Formula	Symmetry	Method	Result
TlInGa2Cl8	P-3	r2SCAN+rVV10	calculated minimum vertical gap between the valence and conduction bands 3.96 eV; calculated SOC-corrected band gap 3.68 eV
BiCu2O2(PO4)	Pnma	HSE06	calculated minimum vertical gap between the valence and conduction bands 3.69 eV; calculated SOC-corrected band gap 3.62 eV
C14H14ClNO4	Cc	r2SCAN+rVV10	calculated minimum vertical gap between the valence and conduction bands 3.76 eV
Rb3La2AcTe6	C2/m	HSE06	calculated minimum vertical gap between the valence and conduction bands 2.66 eV; calculated SOC-corrected band gap 2.03 eV; calculated lowest direct bandgap including spin-orbit interaction 2.53 eV
PtS6Br2	P-1	HSE06	calculated minimum vertical gap between the valence and conduction bands 2.40 eV; calculated SOC-corrected band gap 2.38 eV; calculated lowest direct bandgap including spin-orbit interaction 2.38 eV
Ac2FeN3	Immm	r2SCAN	calculated minimum vertical gap between the valence and conduction bands 0.56 eV; calculated SOC-corrected band gap 0.41 eV
C6H6MnO6S	Pnma	r2SCAN+rVV10	calculated minimum vertical gap between the valence and conduction bands 1.57 eV
scheelite-type NaReO4	-	HSE06	calculated minimum vertical gap between the valence and conduction bands 5.14 eV; calculated SOC-corrected band gap 5.09 eV; calculated lowest direct bandgap including spin-orbit interaction 5.09 eV
LaYO2(O2)	Cm	HSE06	calculated minimum vertical gap between the valence and conduction bands 5.60 eV; calculated SOC-corrected band gap 5.52 eV
NaNiH3	Pm-3m	HSE06	calculated minimum vertical gap between the valence and conduction bands 3.17 eV
C12H15ClN2O5	P-1	HSE06	calculated minimum vertical gap between the valence and conduction bands 4.34 eV; calculated SOC-corrected band gap 4.34 eV
ZnNi2O4	Cm	r2SCAN+U	calculated minimum vertical gap between the valence and conduction bands 0.30 eV